DFT (PBEsol) gives orthorhombic In2RuFeSc2 (space group Amm2, orthorhombic) a lowest zone-center optical phonon frequency (negative if imaginary) of 109.9 cm-1.